Au2Sb3 [P63/mmc, no. 194] by r2SCAN+D4 -> density 10.50 g/cm³, energy above competing phases 35 meV/atom, states at Fermi level 0.42 per eV per atom
ZnGa4As4S [R3m, no. 160] by r²SCAN -> density 5.06 g/cm³, energy above competing phases 22 meV/atom, cohesive energy 3.26 eV/atom
inverse Heusler Fe2CoSi [F-43m, no. 216] by r²SCAN -> density 7.65 g/cm³, energy above competing phases 13 meV/atom, cohesive energy 5.00 eV/atom, states at Fermi level 0.56 per eV per atom
MgCrSi4O10 [P4/ncc, no. 130] by r2SCAN+U -> density 3.00 g/cm³, energy above competing phases 55 meV/atom
Y2CuGe3 [Fmmm, no. 69] by r2SCAN+rVV10 -> density 6.47 g/cm³, energy above competing phases 15 meV/atom, cohesive energy 4.93 eV/atom, states at Fermi level 0.26 per eV per atom
Zr5Sn2C3 [R-3m, no. 166] by r²SCAN -> density 7.09 g/cm³, energy above competing phases -2 meV/atom, cohesive energy 6.69 eV/atom, states at Fermi level 0.27 per eV per atom
cubic zinc telluride by r²SCAN -> density 5.60 g/cm³, energy above competing phases -403 meV/atom, cohesive energy 2.43 eV/atom [observed: density = 5.641 g/cm³ (sphalerite type, 298 K, X-ray diffraction), cohesive energy = 2.4 eV per atom]
Pr2MgFeO6 [C2/m, no. 12] by r²SCAN -> density 6.47 g/cm³, energy above competing phases -26 meV/atom
Be2PN3 [Cmc21, no. 36] by r²SCAN -> density 3.23 g/cm³, energy above competing phases -164 meV/atom, cohesive energy 5.39 eV/atom
BaAu4Al4 [I4/m] by r²SCAN -> density 9.03 g/cm³, energy above competing phases 0 meV/atom, cohesive energy 3.98 eV/atom, states at Fermi level 0.18 per eV per atom
Sr5Bi3O [Pnma, no. 62] by r2SCAN+rVV10 -> density 5.84 g/cm³, energy above competing phases 55 meV/atom, cohesive energy 3.77 eV/atom, states at Fermi level 0.68 per eV per atom
Sc2CoGa8 [P4/mmm, no. 123] by r²SCAN -> density 6.60 g/cm³, energy above competing phases -3 meV/atom, cohesive energy 3.69 eV/atom, states at Fermi level 0.32 per eV per atom
Ag2HgGeO4 [Fmm2, no. 42] by r²SCAN -> density 7.50 g/cm³, energy above competing phases 70 meV/atom, states at Fermi level 0.05 per eV per atom
Sc6AsS5 [C2/m, no. 12] by r²SCAN -> density 3.85 g/cm³, energy above competing phases 12 meV/atom, cohesive energy 5.51 eV/atom, states at Fermi level 0.50 per eV per atom
Sc2SbTe [P63/mmc, no. 194] by r2SCAN+rVV10 -> density 5.58 g/cm³, energy above competing phases -15 meV/atom, cohesive energy 4.72 eV/atom, states at Fermi level 0.61 per eV per atom
CaZn7O8 [P3m1, no. 156] by r²SCAN -> density 5.24 g/cm³, energy above competing phases 39 meV/atom, cohesive energy 3.99 eV/atom